low-cristobalite SiO2 (101) facet terminated by single silanols at 4.9/nm², N atom (in C7H12HfNO2; bonded to 2 C and Hf; accepting an H bond from O) of the adsorbed product of the step O-Hf(C5H5)(NMe2)2* + H2O2 → O-Hf(C5H5)(NMe2)(OOH)* + HNMe2 (earlier: HfCp(NMe2)3 binds at O-H and loses NMe2 as HNMe2), adsorbed at an areal density of 0.61/nm² by PBEsol ΔSCF on r2SCAN+rVV10 geometries (remark: not checked against measurements; the product may have lower forms) -> nitrogen 1s binding energy relative to that of N bonded to 2 C and one Hf in cyclopentadienyl tris(dimethylamino)hafnium vapour 0.22 eV